DFT results

formula  space group  method  remark  result
triclinic NiCaP2O7  P-1  r²SCAN+U shifted to the HSE06 gap  -  absorption threshold for vertical transitions at α = 1 μm⁻¹ 5.76 eV; theoretical energy difference ΔE (absorption onset minus band gap) 0.06 eV; absorption threshold for vertical transitions at α = 10 μm⁻¹ 6.72 eV; optical absorption coefficient for vertical transitions at a wavelength of 589 nm 0.00 per μm; theoretical maximum power conversion efficiency of a 0.5 μm thick solar cell from direct absorption 0.0 %
orthorhombic Ga3Y7N2  Cmmm  DFT (r2SCAN)  elastically unstable  ρ_calc 5.44 g/cm^3
tetragonal Ir5Sc3B2  P4/mbm  DFT (r2SCAN)  -  average interband contribution to Im(ε) in the 800–2500 nm range 26
YAl4  Imma  DFT (r2SCAN)  -  single-crystal elastic constant C11 165 GPa; single-crystal elastic constant C12 44.0 GPa; single-crystal elastic constant C13 41.2 GPa; single-crystal elastic constant C22 138 GPa; single-crystal elastic constant C23 37.9 GPa; single-crystal elastic constant C33 187 GPa